DFT results

| compound | space group | case | theory | remark | result | measured |
|---|---|---|---|---|---|---|
| byströmite (magnesium antimonate) | - | - | Boltzmann equation in the hybrid HSE06 | - | coherence fraction κC/κL at 300 K (HSE06, BTE) 1.00 %; lattice thermal conductivity anisotropy ratio κ_max/κ_min at 300 K (BTE, HSE06) 1.19; HSE06 lattice thermal conductivity along the least conductive direction at 300 K 26.98 W/mK; mean relative phonon linewidth at 300 K (BTE, HSE06) 0.70 %; mean phonon thermal conductivity at 300 K from Boltzmann transport with the HSE06 hybrid functional 28.71 W/mK | - |
| TiO2-II | Pbcn | (221) surface | DFT (r2SCAN) | - | specific surface energy 1.18 J/m2 | TiO2 (rutile, P42/mnm): mean surface energy = 2.2 J/m² (anhydrous surface) |
| (105) tetragonal SrCdBi2 surface | I4/mmm, No. 139 | - | DFT (r2SCAN) | - | WF 3.63 eV | - |
| AlZr4Se8 | F-43m | gap: HSE06, wavelength: 248, period: 100, width: 30, height: 150 | an index that was given by hand | with an index that was given by hand | wire-grid polarisation extinction ratio for 248 nm light 32.2 dB; wire-grid transmission for the passed polarisation at 248 nm 45 %; n (film, λ = 248 nm) 2.24; Im(ñ) of the film at 248 nm 2.24 | - |
| (221) tetragonal Nb3Si2 surface | P4/mbm, No. 127 | - | DFT (r2SCAN) | - | WF 4.29 eV | - |
| K3V5O14 | P31m | - | r2SCANh, of the electrons alone, at long wavelengths | - | optical birefringence 0.427; RI 1.950 | - |
| orthorhombic PdSeS | P2_12_12_1, No. 19 | - | r2SCAN+rVV10 | - | aa component of the lattice thermal conductivity tensor at 300 K (BTE with r2SCAN force constants) 16.67 W/mK; phonon thermal conductivity along b at 300 K from r²SCAN Boltzmann transport calculations 19.69 W/mK; κL along c at 300 K (r2SCAN-BTE) 2.13 W/mK; κ-weighted median phonon MFP (r2SCAN, BTE, 300 K) 78.1 nm; average LTC at 300 K excluding isotope scattering, from r2SCAN Boltzmann transport calculations 13.34 W/mK; proportion of heat-carrying phonon scattering due to four-phonon interactions in an r2SCAN BTE calculation at 300 K 10.6 % | - |
| monoclinic Al2VO5 | C2/c, No. 15 | temperature: 300 | Boltzmann equation in r2SCAN+U | without scattering by spins | average lattice thermal conductivity at 300 K (r2SCAN+U) 14.39 W/mK; lattice thermal conductivity along the least conductive direction at 300 K (BTE, r2SCAN+U) 12.94 W/mK; κL,max/κL,min at 300 K from the r²SCAN+U phonon BTE 1.24 | - |
| monoclinic BaCdIn | C2/m, No. 12 | - | DFT (r2SCAN) | - | calculated energy gap 0.00 eV | - |
| hexagonal Ti3Co2Ga3 | P-62m, No. 189 | - | DFT (r2SCAN) | - | largest local moment 0.90 Bohr magnetons; magnetization 0.00 T; absolute value of the spin polarization at EF 0.00 %; energy of the lowest non-ferromagnetic order relative to the ferromagnetic state -31 meV per magnetic atom | - |
| monoclinic SnGeSe2 | Pm, No. 6 | - | r2SCAN+rVV10 | - | shear modulus 19 GPa; E-modulus 48 GPa | - |
| (110) orthorhombic BiMnGaO5 surface | Pbam, No. 55 | - | r2SCAN+U | - | specific surface energy 1.06 J/m2 | - |
| Pt2InTe3 | P-3m1 | - | r2SCAN+rVV10 | - | ωp (E ∥ a) 3.23 eV; intraband plasma frequency for b-axis polarisation 3.23 eV; c-axis plasma energy ħω_p 2.46 eV; largest plasma energy ħω_p along any direction 3.23 eV | - |
| cubic SrNd2O4 | Fd-3m, No. 227 | temperature: 300, mass of: Sr, mass: 200.0 | Boltzmann equation in r2SCAN, with Sr's mass set to 200 | - | average lattice thermal conductivity at 300 K (BTE, r2SCAN) with the atomic mass of one element changed 9.72 W/mK; lattice thermal conductivity along the most conductive direction at 300 K (BTE, r2SCAN, atomic mass of one element changed) 9.72 W/mK; minimum over directions of the lattice thermal conductivity κl at 300 K from r2SCAN Boltzmann transport with mass substitution on one element 9.72 W/mK; κ_lat anisotropy ratio (max/min) at 300 K from the r2SCAN phonon BTE with mass substitution on a single element 1.00; mean phonon thermal conductivity of the isotopically pure crystal at 300 K from the Boltzmann transport equation in r2SCAN, with the mass of one element altered 9.83 W/mK; mean relative phonon linewidth at 300 K (BTE, r2SCAN, one element's mass changed) 2.25 % | - |
| cubic TiP (titanium phosphide) | Fm-3m, No. 225 | (100) surface plane | DFT (r2SCAN) | - | WF 4.16 eV | - |
| tetragonal CaRuB | P4/nmm, No. 129 | - | DFT (r2SCAN) | - | 300 K resistivity of 8-nm-wide square nanowires calculated with the r²SCAN functional 28.3 uOhm cm | - |
| PbSe2 | I4/mcm | - | r2SCAN+rVV10 | - | K0 54 GPa | - |
| cubic Sr3Ni4Zn4 | I-43m, No. 217 | - | DFT (r2SCAN) | - | magnetic moment per atom 0.00 μ_B/atom | - |
| wurtzite beryllium oxide | - | - | r2SCAN0 | - | calculated energy gap 11.09 eV | band gap = 10.2 eV (bromellite) |
| Th2Cu2Sn | P4/mbm | (301) surface | DFT (r2SCAN) | - | specific surface energy 1.26 J/m2 | - |
| (10-10) trigonal Cs2PdC2 surface | P-3m1, No. 164 | - | DFT (r2SCAN) | - | VBM depth below vacuum 1.73 eV | - |
| hexagonal Y2NiZnSi2 | P-6m2, No. 187 | spin-orbit: if heavy | DFT (r2SCAN) | - | phonon-limited resistivity at 300 K along the most conductive direction (r2SCAN, with any spin-orbit correction) 57.31 uOhm cm; ρ_max/ρ_min over directions (r2SCAN, SOC-corrected where applicable) 2.40; r2SCAN Ziman electron-phonon resistivity at 77 K, SOC-corrected where applicable 11.00 uOhm cm; phonon-limited TCR at 300 K (r2SCAN, including any SOC correction) 0.367 % per K; τ_Drude (300 K, r2SCAN, SOC-corrected where applicable) 7.6 fs; r²SCAN intraband plasma frequency with spin-orbit coupling correction, if any 3.01 eV | - |
| (01-12) rhombohedral Na6GaGe2 surface | R-3m, No. 166 | - | r2SCAN+rVV10 | - | specific surface energy 0.40 J/m2 | - |
| orthorhombic HfIrGe | Pnma, No. 62 | - | DFT (r2SCAN) | - | shear modulus 96 GPa; E-modulus 250 GPa | - |